MACE-MPA-0 (machine-learned potential) gives tetragonal EuSc2O4I [P4/mmm, #123] an E_f of -2.97 eV/atom.
PBEsol gives BeMgSn2P4 [I-42m] (remark: without LO-TO splitting) an ω_max(Γ) of 553 cm⁻¹.
r²SCAN predicts that Cd3BeSeTe3 [R3m] (remark: without LO-TO splitting) has an ω_max(Γ) of 509 cm⁻¹.
WC gives YScPt4Al2 [P-6m2] a mean density of states in a window of roughly ±0.2 eV centred on EF of 0.533 states/eV per atom.
r²SCAN gives hexagonal K2NaBi [P63/mmc, #194] (-3% biaxial strain in the (0001) plane) a strain energy of 8.716 meV per atom and a ⟨σ∥⟩ (tension positive) of -1.240 GPa.
DD-r2SCANH gives monoclinic ThSe2Cl2 [C2/m, #12] (+3% biaxial strain in the (001) plane, other dimensions held) a theoretical E_gap of 2.80 eV.
PBE0-1/3 gives pseudocubic Si3P4 [P-43m, #215] (-1.5% biaxial strain in the (110) plane) a theoretical E_gap of 1.94 eV.
PBEsol predicts that orthorhombic Cd2Zn3Se4Te [Imm2, #44] (on the lattice of Mg2Zn3Se4Te) has a minimum optical phonon frequency ω_min at the Γ point (imaginary modes negative) of 29.75 cm⁻¹.
r2SCAN+rVV10+SOC predicts that cubic CaSiF6 [Fm-3m, #225] (on the lattice of CaTiF6) has a theoretical E_gap of 7.60 eV.
PBEsol+DMFT gives hexagonal TiPtSi [P-62m, #189] a largest lasting magnetic moment of any d shell in the paramagnetic regime of 0.178 μ_B, a max. instantaneous d moment of 1.635 μ_B and a m*/m_band of 1.164.
r2SCAN+SOC gives LaCu2SiAs [I4mm] a V/N of 17.7 Å^3/atom.
PBEsol predicts that beta-TeO3 (+3% uniaxial strain along [0001]) has a theoretical lowest direct band-gap energy E_dir of 1.186 eV.
GAM predicts that Cs4K2Rb2SeS3 [Fmm2] has an E_f of -0.86 eV/atom.
Stillinger-Weber (force field) predicts that orthorhombic ordered Zn0.5Hg0.5S [Pmn21, #31] (+1.5% biaxial strain in the (001) plane) (remark: without LO-TO splitting) has an ω_max(Γ) of 531 cm⁻¹.
PBEsol gives ZrFe5 [F-43m] a magnetic moment of 1.69 μB/atom.
LDA predicts that SnSi3 [P-4m2] (-3% uniaxial strain along [100]) has a strain energy of 8.302 meV per atom and an applied uniaxial stress (σ > 0 for tension) of -3.637 GPa.